Computed values

| compound | symmetry | system | functional | remark | result |
|---|---|---|---|---|---|
| O adsorbed on Ta(110) | - | 1.6 O/nm², most stable site | rev-vdW-DF2 | - | lowest of the three vibrational frequencies of O (host atoms fixed) 324 cm⁻¹; O vibrational frequency (second highest of three modes, frozen lattice) 382 cm⁻¹; highest of the three vibrational frequencies of O (host atoms fixed) 468 cm⁻¹ |
| alpha-Al2O3 | R-3c | C on O's site next to N on O's site, charge -1, atom: N with 3 Al at 1.83 to 1.91 Å and 1 C at 1.85 Å, part of the defect | HSE06 ΔSCF on r²SCAN geometries | such values missed their lab check | N 1s core-level binding energy shift relative to substitutional N on the O site in charge state -1 1.26 eV |
| amorphous In-Ga-Zn oxide (In:Ga:Zn = 1:3:2) | - | O atom (of a hydroxyl; neighbours Zn at 2.00 Å (which has 4 O), Zn at 2.06 Å (4 O), In at 2.26 Å (5 O); H at 1.000 Å; 1.0 Å from the defect) at interstitial H (charge +1; as a hydroxyl; nearest metals Zn at 2.5 Å, In at 2.5 Å, Ga at 2.5 Å, Zn at 2.6 Å and In at 2.7 Å) | LAK with a full core hole on r²SCAN geometries | such values missed their lab check; a learned potential made the glass | ΔE_onset (O K-edge XAS, relative to the same atom without the defect) 2.21 eV; O K-edge XAS centroid shift vs. the same atom in the defect-free structure 1.31 eV |
| Mo–Tc pair (neutral atoms, isolated) | - | lowest-energy state found, zero impact parameter, as a function of c.m. collision energy | scalar-relativistic PBE0 | not checked against measurements | minimum approach distance at an energy of 1000 eV 0.675 Å; minimum approach distance at an energy of 3000 eV 0.4782 Å |
| slab model of the orthorhombic Pca21 Hf0.5Zr0.5O2 (111) surface (free-standing, 5 cation layers) | - | c as the polar axis, Hf layers alternating with Zr layers, each surface carrying 4 adsorbed H2O per 45 Å² | PBEsol on r²SCAN+rVV10 geometries | not checked against measurements; some molecules are loosely bound and turn easily; sensitive to the arrangement of H | electron potential energy in vacuum outside the positive polar surface minus that outside the negative one -1.25 eV |
| amorphous In-Zn-O with In:Zn = 1:1 | - | O atom (bonded to 3 In and 1 Zn; 3.03 Å from the defect) at interstitial H (charge -1; as a hydroxyl; nearest metals In at 2.3 Å, In at 2.7 Å, Zn at 2.8 Å, In at 2.8 Å and Zn at 3.0 Å) | r2SCAN | not checked against measurements; a learned potential made the glass; it may ionize in a larger cell; metals trap two of the electrons, and in HSE06 such forms are almost never as stable as charge +1; includes a lasting rearrangement of the glass; without the cell's charged background, about 0.2 eV higher per unit of positive charge; with the core hole its sign may differ | ΔE_B(O 1s, initial state) with respect to the pristine-film O average 0.41 eV; initial-state chemical shift of the O 1s XPS binding energy from the same atom's defect-free value 0.13 eV |
| an isolated pair of neutral K and Hf atoms | - | lowest electronic state found | scalar-relativistic r²SCAN | - | highest occupied molecular orbital energy at a separation of 0.7 Å -4.44 eV; highest occupied molecular orbital energy at a separation of 0.8 Å -4.13 eV; highest occupied molecular orbital energy at a separation of 0.9 Å -3.85 eV; highest occupied molecular orbital energy at a separation of 1 Å -4.00 eV; highest occupied molecular orbital energy at a separation of 1.1 Å -3.47 eV; highest occupied molecular orbital energy at a separation of 1.2 Å -3.41 eV |
| gas-phase reaction TiCpEt3 → TiCpHEt2 + C2H4 | - | - | CCSD(T)//PBE0-D3(BJ) | not checked against measurements | reaction enthalpy ΔH_r at T = 298 K 115.3 kJ mol⁻¹ |
| wurtzite AlN | P63mc | interstitial H next to interstitial H, in its lowest form at each charge | DD-r²SCAN | the pair may not be bound; not checked against measurements | (+2/0) charge transition level above the VBM 2.77 eV; dε(+2/0)/dP, referenced to the VBM -13 meV/GPa; pressure derivative of the (+2/0) level depth below the conduction-band minimum 57 meV/GPa |
| non-crystalline Si3N4 with 4.3 surface NH2 and 4.3 surface NH per square nanometer | - | reaction Ru(tmm)(CO)3 → Ru(tmm)(CO)2* + CO (Ru(tmm)(CO)3 = tricarbonyl(trimethylenemethane)ruthenium) at a full inhibitor layer of butyltrihydroxysilane (bound by Si(nBu)(OH)3 + NH2* → SiC4H11O3* + NH3; 3.4 per nm²), surface cell area 1.16 nm² | optB88-vdW//r²SCAN+rVV10 | not checked against measurements; from a constrained structure, not a true saddle; its edge-sharing tetrahedra may be unusually reactive; one patch of a glass that a learned potential made; the slab has a lower form | transition-state energy relative to the separated reactants 3.86 eV; ΔE‡ (from the adsorbed state) 4.59 eV; E_TS(inhibited) − E_TS(uninhibited), each at its best site 3.15 eV |
| near-interface Si dangling bond with three Si back-bonds at HfO2/Si(001) | - | 0.6 Å into the Si from interface 1, the upper (001) face of Si against HfO2, Fermi level at the VBM of Si, against H2 molecules | r2SCAN | one site in one model; not checked against measurements | defect formation energy with the hydrogen-passivated site as the starting structure, charge 0 0.96 eV; defect formation energy with the hydrogen-passivated site as the starting structure, charge -1 1.59 eV |
| amorphous In-Ga-Zn oxide (In:Ga:Zn = 3:2:1) | - | O atom (bonded to 1 In and 2 Ga; 2.74 Å from the defect) at interstitial H (charge +1; as a hydroxyl; nearest metals Ga at 2.4 Å, In at 2.6 Å, Zn at 2.6 Å, Ga at 2.8 Å and In at 3.1 Å) | LAK on r²SCAN geometries | such values missed their lab check; a learned potential made the glass | C_Q(¹⁷O) -4.48 MHz |
| amorphous InGaZnO4 (cooled at 270 K/ps) | - | Zn atom (bonded to 4 O; 3.74 Å from the defect) at interstitial H (charge -1; as a hydroxyl; nearest metals Ga at 2.2 Å, Ga at 2.3 Å, Ga at 2.6 Å, Zn at 2.7 Å and Ga at 2.8 Å) | HSE06 on r²SCAN geometries | such values missed their lab check; a learned potential made the glass; metals trap two of the electrons, and in HSE06 such forms are almost never as stable as charge +1; includes a lasting rearrangement of the glass | zinc-67 quadrupolar coupling C_Q 13.5 MHz |
| isolated Co adatom on H-terminated Si(100)-(2×1) (one H per dimer atom) | - | - | rev-vdW-DF2 | the same calculation in r2SCAN+rVV10 missed its lab check on metal adatoms; it lies within the top layers, so is no ordinary adatom | E_b of the adatom relative to the free atom (negative = bound) -3.906 eV |
| methylated amorphous SiO2 (a model of SiOCH), with 2.8 Si-CH3 and 1.4 OH per nm², carrying the product of O-H* + MoOCl4 → O-MoOCl3* + HCl | - | reaction MoOCl3* + H2 → MoHCl3(OH)*, 1.45 nm² cell | ωB97M-V//r²SCAN+rVV10 | not checked against measurements; one patch of a glass that a learned potential made; the reference surface relaxed to a lower form; the slab may have a lower form | ΔE‡ (from the adsorbed state) 2.26 eV; transition-state energy relative to the separated reactants 2.17 eV; reaction energy to the adsorbed products relative to the separated reactants (annealed surface) 0.57 eV |
| cubic yttrium sesquioxide | - | Mn incorporated on the Y sublattice, most stable geometry for each charge state | DD-r²SCAN | the supercell may bias an open shell's anisotropy; not checked against measurements | algebraically smallest eigenvalue of P_ij, the elastic dipole tensor, in the 0 charge state (positive if the crystal expands) -16.6 eV; P_2 (q = 0), elastic dipole tensor eigenvalue with P_1 ≤ P_2 ≤ P_3 (positive for expansion) -9.2 eV; maximum eigenvalue of the elastic dipole tensor P_ij for q = 0 (positive = expansive) -7.3 eV |
| O vacancy near the amorphous HfO2/amorphous In3GaZn2O8 interface | - | 0.5 Å into the amorphous In3GaZn2O8 from interface 2, total charge +2, reaction: H in the O vacancy + H on a nearby anion → the vacancy + H2 | HSE06 | one path at one site in one model; not checked against measurements | forward activation energy 1.24 eV; E_a,rev 0.03 eV; reaction energy 1.21 eV |
| gas-phase reaction Sr(dmap)2 + H2O → Sr(OH)(dmap) + Hdmap | - | dmap: 1-dimethylamino-2-propoxo | ωB97M(2)//PBE0-D3(BJ) | not checked against measurements | reaction enthalpy ΔH_r at T = 298 K 45.7 kJ mol⁻¹ |
| thermal Mo ALD recipe on Mo(110) with the acetylacetonate MoO2(C5H7O2)2 dosed first and HCHO second | - | doses: 10 Pa for 2 s then 100 Pa for 10 s, with 5 s purges, acac: acetylacetonate | a mean-field microkinetic model on r²SCAN+rVV10//rev-vdW-DF2 (worse than guessing on published processes) | this model missed its lab check; the model has no sink for the precursor's carbon, so any that stays limits growth; saturation is unsure, as dense layers rebuild the surface; no growth of Mo, with solid MoO2 favoured; that may be false, as this functional puts deposition too far uphill | net Mo deposition per ALD cycle at 300 °C 0.00 atoms/nm²; net Mo deposition per ALD cycle at 400 °C 0.00 atoms/nm² |
| monoclinic HfO2 | P21/c | Ru on Hf's site, with the pure elements as reservoirs | r²SCAN with HSE06 band edges | not checked against measurements | formation energy ΔE_f with the Fermi level at the center of the bandgap 9.30 eV; most stable charge state with the Fermi level at midgap -1 e |
| hydrogen-passivated (2×1) reconstruction of the germanium (001) surface, outside the reaction site | - | reaction SiH3Cl(g) → SiH2Cl* + H* (dissociative adsorption) at the two atoms of one dimer (bare Ge and bare Ge), 2.56 nm² supercell | r²SCAN+rVV10 | - | Si–Ge distance for the bond formed in the reaction, in the product 2.37 Å; H–Ge distance for the bond formed in the reaction, in the product 1.54 Å |
| NiAl | Pm-3m | interstitial Ar, under 1 bar of Ar, if no compound forms | PBEsol on rescaled r²SCAN geometries | not checked against measurements; the small cell strains the interstitial, raising its energy | log10 of the argon solubility (atoms per host atom) at 100 °C -154.0; log10 of the argon solubility (atoms per host atom) at 400 °C -88.2; log10 of the argon solubility (atoms per host atom) at 800 °C -57.6 |
| Ru–(cyclic C(CHCH3)CHCHCHCHCH) fragment on the Ru(10-11) surface | - | - | rev-vdW-DF2 | - | net QTAIM charge on the adsorbate -0.48 e; Δφ on adsorption at 0.93 nm² per adsorbate -1.20 eV; harmonic ν_max of the adsorbate 3073 cm⁻¹ |
| gas-phase reaction Al2(CH3)4Cl2 → 2 Al(CH3)2Cl | - | - | PBE0-D3(BJ) | not checked against measurements | dissociation enthalpy (T = 298 K) 132.6 kJ mol⁻¹; entropy change on reaction at a temperature of 298 K and a pressure of 1 bar 203 J/(mol K) |
| hydroxylated monoclinic ZrO2(-111) surface (4.5 bridging OH/nm²) | - | surface Zr atom (bonded to 6 O, and to O of the adsorbate; 1.8 Å below the adsorbate-free surface's top heavy atom; one of 2 alike) beside reacted HCOOH (split into CHO2 (on Zr) and H (on O)), 0.75 nm⁻² coverage | r²SCAN ΔSCF on r²SCAN+rVV10 geometries | its lab check passed, but had no case like this; its calibration, in a metal, may not carry over; other products may be lower; less sure for a transition metal in a compound | BE(Zr 3d5/2) relative to E_vac of the surface prior to adsorption (single-line experimental calibration) 186.23 eV |
| gas-phase dissociative electron attachment e⁻ + α-terpinene → C9H13⁻ (SMILES C[CH]C1=CC=C(C)CC1) + CH3 | - | parent molecule: 1-isopropyl-4-methyl-1,3-cyclohexadiene | ωB97M-V//ωB97X-D3(BJ) | not checked against measurements | minimum energy thermochemically required for the reaction at 0 K 2.22 eV |
| tetragonal P42/nmc ZrO2 with Ba substituting 3.12% of the cation sites and charge-compensating vacancies on 1.56% of the O sites | - | film constrained in plane to the (001) net of the polar phase, biaxially strained by -2%, own lowest-energy orientation, alloy modeled by one Zr31BaO63 SQS | HSE06 on r²SCAN+rVV10 geometries | the same calculation in r2SCAN+rVV10 missed its lab check | energy difference from the polar Pca2_1 film, E − E_film(Pca2_1) 27.6 meV per formula unit |
| an O vacancy near the interface of SiO2 on 4H-SiC(11-20) | - | 3.9 Å into the amorphous SiO2 from interface 1, at a site bonded to 2 Si | HISS | one site in one model; one charge is only metastable; not converged with the cell's size; the same calculation in HSE06 missed its lab check | defect level (+2/0) above E_V of 4H-SiC -0.09 eV |
| gaseous AlMe(AsH3)⁺ | - | doublet, cation of: (arsine)(methyl)aluminium | ωB97X-D3(BJ) | - | E_ZPE 1.643 eV |
| In–Lu pair (neutral atoms, isolated) | - | lowest state found, E(AB) − E(A) − E(B) | scalar-relativistic ωB97M-V | not checked against measurements | interaction energy at a separation of 0.9 Å 410.9 eV; interaction energy at a separation of 1 Å 257.8 eV; interaction energy at a separation of 1.1 Å 167.3 eV; interaction energy at a separation of 1.2 Å 110.8 eV; interaction energy at a separation of 1.3 Å 74.31 eV; interaction energy at a separation of 1.4 Å 50.20 eV |
| Ge–Mo pair (neutral atoms, isolated) | - | lowest state found, E(AB) − E(A) − E(B) | scalar-relativistic PBE0 | not checked against measurements | interaction energy at a separation of 0.7 Å 619.9 eV; interaction energy at a separation of 0.8 Å 372.8 eV; interaction energy at a separation of 0.9 Å 234.6 eV; interaction energy at a separation of 1 Å 150.7 eV; interaction energy at a separation of 1.1 Å 97.50 eV; interaction energy at a separation of 1.2 Å 63.49 eV |
| first transition state in the aqueous cleavage of the Ga-O bond of Ga(OH)2(H2O)-OZn(OH)(H2O)2 (a cluster model of an oxide of In, Ga, Zn or Sn, such as IGZO or ITO) by oxalic acid | - | 3 further explicit waters, etchant at 1 mol/L, a path on which the metal first binds the new group; at this point: Ga-O forms | ωB97M-V/SMD//B3LYP-D4 | the vibrations don't confirm a saddle | Wiberg bond order (WBO) of the gallium–oxygen bond to the leaving group 0.57; intrinsic atomic orbital (IAO) charge on the Ga center 1.36 e; IAO charge on the leaving O -0.95 e; Wiberg bond index of the forming Ga–O bond 0.06 |